We ran DFT (r2SCAN) on MgBiF7 in Imma, orthorhombic and found that its crystal density is 4.16 g/cc and its cohesive energy of the solid is 3.71 eV per atom.